DFT results

| crystal | symmetry | system | theory | result |
|---|---|---|---|---|
| tetragonal CoAl₂ | P4/mmm | Zn atom occupying an Al lattice site (Zn_Al), 1/16 substitution | r2SCAN meta-GGA | density of states within about 0.4 eV of the Fermi level 0.380 states/eV per atom |
| W3VS5Se3 | Pm | neutral W vacancy (site 3 of 3), 24-atom cell | HSE06 hybrid DFT | density of states within about 0.4 eV of the Fermi level 0.245 states/eV per atom |
| monoclinic Ti₃V₂N₄ (001) surface | C2/m | thickness t = 12.4 Å | r2SCAN meta-GGA | density of states within about 0.2 eV of the Fermi level 0.580 states/eV per atom |
| hexagonal Mg₃PtGa₃Ge₂ | P6̄2m | - | r2SCAN meta-GGA | density of states within about 0.4 eV of the Fermi level 0.192 states/eV per atom |
| tetragonal Au₅AgSb | P4/mmm | neutral Au vacancy (V_Au) (10-fold site), 28-site supercell | HSE06 hybrid DFT | density of states within about 0.4 eV of the Fermi level 0.307 states/eV per atom |
| tetragonal Ba₂Ir₄CuSb₃ | P4̄m2 | - | LDA (VWN) | density of states within about 0.4 eV of the Fermi level 0.626 states/eV per atom |
| Pd2AuSi4 | R-3m | - | r2SCAN meta-GGA | formation energy -0.15 eV per atom |
| tetragonal Ta₂AuAl | I4/mmm | - | PET-MAD-S 1.6 (machine-learned potential) | lowest optical phonon at the zone centre (negative if imaginary) 88.39 cm⁻¹ |
| TiFe2Rh | - | (110) film, about 8 Å thick, with Os for the outermost Fe | BLYP | density of states within about 0.2 eV of the Fermi level 1.006 states/eV per atom; spin polarisation near the Fermi level -12.13 %; largest spin moment on one atom 2.571 μB |
| Ti2RuSi2 | P4/mbm | (100) surface, 9.2 Å film | r2SCAN meta-GGA | work function 4.34 eV |
| rhombohedral V₄C₃ (112̄0) surface | R3̄m | thickness t = 4.3 Å | DFT-LDA | density of states within about 0.2 eV of the Fermi level 0.750 states/eV per atom |
| MgTiF6 | R-3 | - | HISS | theoretical widest gap near the Fermi level 8.041 eV; theoretical gap between filled and empty levels 8.041 eV |